DFT results

compound, space group, case, method, result, lab value
Zr₅Ir₃Au₇, "Cmcm, #63", -, r2SCAN, compression modulus 171 GPa, -
LaVO4, P21/c, (100) surface, r2SCAN, surface energy 0.57 J/m2, -
InHf2GeTe2, P63/mmc, -, r²SCAN+rVV10, volume per atom 28.0 Å3/atom, -
2H-SiC, -, "(10-10) slab, against: water", band alignment in G0W0 (on r²SCAN's bands), G0W0 ionization potential 6.69 eV; E_vac − E_CBM (G_0W_0) 3.18 eV; conduction-band margin for H₂ generation at pH 7 from one-shot GW 0.84 eV; OER overpotential χ(O₂) supplied by the G₀W₀ valence band edge at pH 7 1.44 eV; limiting driving force for water splitting at pH 7 on the most stable surface (G0W0) 0.84 eV, "SiC (6H, P63mc): electron affinity = 3.3 eV; SiC (phase not stated): ionisation energy = 6.46 eV (p-type; sum of electron affinity and band gap)"
Sr₄As₂Se, "I-42d, #122", -, r2SCAN, net magnetic moment μ 0.00 Bohr magnetons per atom, -
CsBaAu₃, "Pmma, #51", -, r2SCAN, volume per atom 32.4 Å3/atom, -
YNi₂, "P6/mmm, #191", (10-12) slab, r2SCAN, E_vac − EF 3.48 eV, -
NaHgAs₇O₁₈, "R3m, #160", -, r²SCAN+rVV10, modulus of elasticity in shear 50 GPa; elastic modulus 129 GPa, -
CuCdZnTe₃, "Cm, #8", (11-2) slab, r²SCAN+rVV10, surface energy 0.51 J/m2, -
Pd2B, Pbcn, -, r2SCAN, mass density 9.74 g/cm^3; ΔE vs. competing phases 9 meV atom⁻¹; cohesive energy 5.06 eV atom⁻¹; density of states at the Fermi level 0.26 per eV per atom, "Pd2B (orthorhombic, Pnnm): density = 9.93 g/cm³ (theoretical density)"
CoRhGe₂, "P2₁, #4", -, r2SCAN, theoretical minimum direct energy gap 0.30 eV, -
MgZn₂N₂, "P-3m1, #164", interstitial Cu atom, r2SCAN, lattice volume expansion due to a single copper interstitial 24.9 Å3; M_tot(host cell + one Cu atom) − M_tot(host cell) 0.00 μB, -
Os₂VGa, "Fm-3m, #225", (221) slab, r2SCAN, E_vac − EF 4.37 eV, -
LiCuZnSiS₄, "I-4, #82", Cu-site Ni, "r²SCAN, against HSE06's band edges", EC − ED 2.66 eV; acceptor transition level relative to the valence band maximum 2.65 eV; depth of the defect's deepest level from the nearer band edge 0.93 eV; E_peak of the acceptor emission 2.40 eV; classical capture barrier height in the configuration coordinate diagram 5.81 eV, -
TiIr, "Cmcm, #63", -, r2SCAN, formation energy per atom -0.95 eV atom⁻¹, -
Sr5Bi2Te2, R3, -, "r²SCAN+rVV10, harmonic", "lowest zone-center optical phonon frequency from r2SCAN (imaginary modes shown as negative) 42 cm⁻¹; maximum Γ-point phonon frequency ω_max (r²SCAN, no non-analytic term correction) 140 cm⁻¹; min. cell-doubling phonon freq. (r2SCAN, imaginary as negative) 26 cm⁻¹; wavenumber of the largest imaginary mode at the r²SCAN level (written as negative, 0 if absent) 0 cm⁻¹; max. phonon freq. (r2SCAN) 150 cm⁻¹; ⟨ωph⟩ (r2SCAN) 90 cm⁻¹", -
Ti3C2N, P-3m1, -, r2SCAN, formation energy per atom -1.34 eV atom⁻¹, -
Na₅Cu₅O₆F₂, "P2₁/m, #11", -, r2SCAN, mass density 4.49 g/cm^3; ΔE vs. competing phases 35 meV atom⁻¹; cohesive energy 3.86 eV atom⁻¹; density of states at the Fermi level 0.11 per eV per atom, -
Hf₁₂Re₅Os₄Ag₅, "P4/mmm, #123", -, r2SCAN, volume per atom 17.7 Å3/atom, -
orthorhombic CaMoO₃, -, -, r²SCAN+U, OH adsorption free energy -0.59 eV; OER overpotential 1.42 V; reaction free energy of the OH* → O* step 0.59 eV; absolute difference between 1.6 eV and the free energy change of the OH-to-O step 1.01 eV, -
Ba2CdAs2, Pnma, neutral Cd vacancy, r2SCAN, change in net spin moment caused by a single vacancy 0.00 μB, -
BaFe₂As₂, "I4/mmm, #139", -, r2SCAN, net magnetic moment μ 0.00 Bohr magnetons per atom, -
Hf₅Ir₂Cu₃AlSn₄, "P1, #1", "temperature: 300, doping: 20", r2SCAN, "Fermi surface complexity factor at 300 K for an electron concentration of 10²⁰ cm⁻³ 2.8; n-type PF_best/PF_worst at 300 K and the optimal doping for the best axis 3.6; Fermi surface complexity factor at 300 K for a hole concentration of 10²⁰ cm⁻³ 2.6; best-to-worst-axis S²σ ratio at 300 K, at the hole concentration that maximizes the best-axis S²σ 1.1; two-signed Seebeck coefficient at 300 K 0.0 μV K⁻¹", -
Ba₄Zn₄Ge₁₉, "I-42m, #121", (211) slab, r2SCAN, surface energy 0.74 J/m2, -